Ru(C2H5)Cp(CO)2 adsorbed on Ru(10-15) precovered with 8.9 O per nm² (supercell area of 1.69 nm²) was studied in optB88-vdW//rev-vdW-DF2 (remark: the same calculation in rev-vdW-DF2 missed its lab check on clean surfaces; the layer rearranges into a higher form than its reference, and a lower one may exist; the layer has a lower arrangement that the search missed; the search may have missed a lower arrangement of the layer; it binds differently on the clean surface), where its adsorption energy penalty vs. the clean surface (positive = weaker binding) equals 1.27 eV.

N₂* on Mo(110) at an EtCp precoverage of 2.3 nm⁻² (supercell area of 1.75 nm²) was studied in rev-vdW-DF2 (remark: this method missed its lab check on clean surfaces; the clean surface's cell may differ in width), where its adsorption energy penalty vs. the clean surface (positive = weaker binding) equals 0.24 eV.

Rh(CO)₂ on O-precovered Rh(111) (9.9 O/nm²) (supercell area of 1.01 nm²) was studied in rev-vdW-DF2 (remark: this method missed its lab check on clean surfaces; a ligand is bound by another atom than usual; the search may have missed a lower arrangement of the layer), where its adsorption energy penalty vs. the clean surface (positive = weaker binding) equals 1.05 eV.